First-principles data

* Co diffusion along the coincidence-site-lattice interface between Cu(111) and O-terminated α-quartz SiO$_2$(0001), matched at 4:1 surface cells, rotated by 0°, SiO2 strained by 2.8% and 2.8%: r2SCAN meta-GGA (remark: this method missed its lab check; an idealized interface) E$_m$(Co_Cu–V_Cu) along [-101] 1.49 eV, E$_m$(Co_Cu–V_Cu) along [1-21] 1.49 eV, barrier to cobalt migration by an interstitial or interstitialcy mechanism along [1-21] 0.86 eV